{"compound": "TiNb2C3", "space_group": "C2/m", "method": "r²SCAN", "shear modulus [GPa]": 212, "Young's modulus [GPa]": 514}
{"compound": "NdPt", "space_group": "Cmcm", "method": "r²SCAN", "shear modulus [GPa]": 32, "Young's modulus [GPa]": 86}
{"compound": "Ru15InB24", "space_group": "P3m1, #156", "method": "r²SCAN", "shear modulus [GPa]": 163, "Young's modulus [GPa]": 414}
{"compound": "In5SnSb3Te", "space_group": "P1, #1", "method": "r²SCAN+rVV10", "shear modulus [GPa]": 20, "Young's modulus [GPa]": 52}
{"compound": "ZnSb2Te4", "space_group": "R-3m, #166", "method": "r²SCAN+rVV10", "shear modulus [GPa]": 11, "Young's modulus [GPa]": 31}
{"compound": "PtSbTe", "space_group": "P213, #198", "method": "r²SCAN+rVV10", "shear modulus [GPa]": 46, "Young's modulus [GPa]": 120}
{"compound": "Ba2CaSb2", "space_group": "P21/c", "method": "r²SCAN+rVV10", "shear modulus [GPa]": 12, "Young's modulus [GPa]": 31}
{"compound": "Mg4NiRh", "space_group": "P6222", "method": "r²SCAN+rVV10", "shear modulus [GPa]": 31, "Young's modulus [GPa]": 83}
{"compound": "zinc-blende calcium monoselenide", "method": "r²SCAN+rVV10", "shear modulus [GPa]": 5.4, "Young's modulus [GPa]": 15.3}
{"compound": "Ti3H2", "space_group": "Immm, #71", "method": "r²SCAN", "shear modulus [GPa]": 44, "Young's modulus [GPa]": 118}
{"compound": "InSnTe2", "space_group": "R-3m, #166", "method": "r²SCAN", "shear modulus [GPa]": 16, "Young's modulus [GPa]": 43}
{"compound": "Na2Zn2C12O12·2H2O", "space_group": "P21/c, #14", "method": "r²SCAN", "shear modulus [GPa]": 22, "Young's modulus [GPa]": 57}
{"compound": "Cd2P2O7", "space_group": "P-1", "method": "r²SCAN", "shear modulus [GPa]": 35, "Young's modulus [GPa]": 90}
{"compound": "CuAl2Cr3S8", "space_group": "R3m", "method": "r²SCAN", "shear modulus [GPa]": 50, "Young's modulus [GPa]": 128}
{"compound": "Mg2Mn2Ta2O9", "space_group": "P-3c1, #165", "method": "r²SCAN", "shear modulus [GPa]": 68, "Young's modulus [GPa]": 179}
{"compound": "GdTaGe", "space_group": "P4/nmm, #129", "method": "r²SCAN", "shear modulus [GPa]": 59, "Young's modulus [GPa]": 151}